Within HSE06 ΔSCF on r2SCAN geometries, a Ga atom (with a share of the trapped electrons; neighbours O at 1.87, 1.90 and 1.91 Å; nearest metal Ga at 2.65 Å; 1.56 Å from the defect) at an O vacancy (charge 0; the missing O was bonded to 3 Ga; nearest metals Ga at 1.5 Å, Ga at 1.6 Å, Ga at 2.2 Å, Ga at 3.1 Å and Zn at 3.5 Å) in amorphous ternary oxide containing gallium and zinc in a mole ratio of 5 to 1 (remark: not checked against measurements; a learned potential made the glass) is found to have a core-level Ga 2p binding-energy shift (relative to its element's mean in the defect-free film) of -1.06 eV.